Q: What does a fit to the RPA's screening (on r2SCAN's bands) give for Cs2LiBiCl6 (space group Fm-3m)?
A: The inverse range of the screening is 1.24 Å⁻¹.

Q: What does r2SCAN+D4 give for Cu4SBr2 (space group P21)?
A: The density is 5.57 g/cm³ and the energy above competing phases is 57 meV/atom.

Task: estimate the r2SCAN result for the Ca-Sn compound CaSn (space group Cmcm).
Answer: phonon-limited resistivity at 300 K 39 μΩ cm

Task: estimate the PBEsol result for LiUO2(BO3) (space group P1).
Answer: electronic permittivity 4.08, lowest optical vibration at Γ 139 cm⁻¹, highest vibration at Γ, with the longitudinal shift 1415 cm⁻¹, total width of the hyperbolic ranges 534 cm⁻¹ and lowest polar vibration 173 cm⁻¹

Q: What does r2SCAN+rVV10 give for RbTl₂Cr₃O₁₂ (rubidium thallium chromium oxide) (space group P-3)?
A: The change of the mean refractive index with pressure is 36.21 10⁻³ per GPa, the largest stress-optic coefficient is 13.51 per TPa, the largest acousto-optic figure of merit for longitudinal sound is 34.96 10⁻¹⁵ s³/kg and the largest Brillouin figure n⁷p²/ρv is 552 10⁻⁹ m² s/kg.

Task: estimate the r2SCAN result for the Mg-Pt compound MgPt (space group Pm-3m).
Answer: share of sunlight that a flat surface absorbs 25 %, plasmonic quality −ε1/ε2 at 633 nm 0.78, reflectance at 633 nm 68 % and transmittance of daylight through a film 10 nm thick 26 %

Task: estimate the r2SCAN+D4 result for LiYP₂S₆ (space group P-31c).
Answer: density 2.61 g/cm³ and energy above competing phases 20 meV/atom

Task: estimate the r2SCAN result for pyrite-type ZnF₂.
Answer: density 5.44 g/cm³, energy above competing phases 33 meV/atom and cohesive energy 3.63 eV/atom
In experiments on ZnF2 (P42/mnm), the cohesive energy is 3.63 eV per atom (heats of formation). In experiments on ZnF2 (phase not stated), the density is 4.95 g/cm³ (tetragonal).